| Crystal | Case | Functional | Remark | Result |
|---|---|---|---|---|
| free-standing wz-AlN(0001) (bulk space group P6_3mc, thickness of 7 cation layers) | 2×2 supercell, 3 × (OH⁻ on the +P face, H⁺ on the −P face), 1 La_Al per 33 Å² cell in the outermost +P cation layer | PBEsol on r2SCAN+rVV10 geometries | the same calculation in r2SCAN+rVV10 missed its lab check; includes a lasting rearrangement of the host | ΔE_seg referenced to the film's central layers (negative if exothermic) -4.774 eV per La |
| wurtzite GaN with Sr on 8.33% of the cation sites and Hf on 8.33% of the cation sites | stress-free, one quasi-random Ga40Sr4Hf4N48 cell | r2SCAN+rVV10 | - | ECN of N 3.7; average first-shell bond length of N 1.968 Å |
| aluminum nitride (AlN) | H_i–Be_Al, charge -1, spin 1/2, about Cs symmetry, nucleus: Al with 4 N at 1.90 to 1.92 Å and 1 H at 2.05 Å, 2.05 Å from the atom with the most spin | r2SCAN on HSE06 geometries | this charge is never the stable one; the isotropic part lacks core polarization | isotropic component of the aluminum-27 hyperfine interaction -11.9 MHz; ²⁷Al dipolar hyperfine coupling b (A_∥ = a_iso + 2b) 1.46 MHz |
| Be-for-Ta substitution in amorphous Ta50Si20N30 | mean of the per-site values | DFT (r2SCAN) | not checked against measurements; a learned potential made the glass; some hops end in hardly any well; sites were chosen for an easy hop of the host's atom | jump barrier into an adjacent tantalum vacancy 0.77 eV |
| NO adsorbed on Ir(111) precovered with 2.5 Me-amd per nm² | 1.61 nm² cell, Me-amd: N,N'-dimethylacetamidinate | optB88-vdW//rev-vdW-DF2 | the same calculation in rev-vdW-DF2 missed its lab check on clean surfaces | E_ads (negative if bound) -2.43 eV |
| gaseous SbO2Cl | name: chlorodioxoantimony | G0W0@ωB97X-D3(BJ)//ωB97X-D3(BJ) | not checked against measurements | E_B of occupied level 2 (numbered from the HOMO, degenerate levels grouped) 12.0 eV; E_B of occupied level 3 (numbered from the HOMO, degenerate levels grouped) 12.8 eV; E_B of occupied level 4 (numbered from the HOMO, degenerate levels grouped) 13.9 eV; E_B of occupied level 5 (numbered from the HOMO, degenerate levels grouped) 14.0 eV; E_B of occupied level 6 (numbered from the HOMO, degenerate levels grouped) 14.7 eV; E_B of occupied level 7 (numbered from the HOMO, degenerate levels grouped) 18.1 eV |
| α-cristobalite SiO2(101) with 4.9 single silanols per nm² | reaction O-Al(iBu)2* + H2O → O-Al(iBu)(OH)* + isobutane (co-reactant's ligand exchange; following O-H* + Al(iBu)3 → O-Al(iBu)2* + isobutane; the grafted Al is bonded to one O and one OH of the surface), 1.63 nm² cell | RPBE//r2SCAN+rVV10 | r2SCAN+rVV10 missed its lab check on barriers | intrinsic activation energy (adsorbed state to transition state) 0.72 eV; transition-state energy relative to the separated reactants 0.17 eV; activation barrier for the reverse reaction, starting from the adsorbed products 1.28 eV |
| near-interface V_Si in the HfO2/SiO2/Si(001) gate stack | 1.7 Å from interface 1 into the Si, upper (001) Si face in contact with SiO2, 4×Si bonds at the site, E_F at Si valence-band top, chemical potential from Si | HISS | one site in one model; the defect moves or rebonds away from this site; not checked against measurements | defect formation energy in charge state +2 3.22 eV |
| gaseous Rh((CH3)3CNH)Cl2 | - | ωB97M-V//ωB97X-D3(BJ) | a ground state's spin is unsure | E(singlet) − E(triplet) 1.8 kJ mol⁻¹ |
| an extra V atom in amorphous Ta2N | relaxed from the largest voids, mean over sites | PBEsol on r2SCAN geometries | the same calculation in r2SCAN missed its lab check; a learned potential made the glass; the glass settled further at some sites; single hops understate the barrier to diffusion | lowest single-hop migration barrier 1.65 eV; saddle-point energy of the lowest-barrier hop relative to bulk V 1.10 eV |
| beta-silicon carbide | Ir_Si defect, spin-polarized, total moment 0 μB at charge state +1 and 1 μB at charge state 0 | DFT (r2SCAN) | this method missed its lab check | charge-state transition level (+1/0) referenced to the VBM 1.52 eV; charge-state transition level (+1/0) under the CBM 0.21 eV |
| Na2Si2O5 in the amorphous state | one H2O molecule, at one cell's bottleneck, in a ring of 4 Na, 2 Si and 6 O atoms, centred 1.45 Å from the nearest atom of the undisturbed glass, closest contact H to O 1.53 Å | rev-vdW-DF2 on r2SCAN+rVV10 geometries | not checked against measurements; a learned potential made the glass; bonds of the glass change; for the intact gas, which may also react with the glass; a lower path may be missing | energy barrier for permeation from the gas phase to the highest saddle point on the most favourable path through the glass -0.28 eV; energy barrier for diffusion along the easiest path through the glass (highest point minus lowest-energy site) 0.74 eV |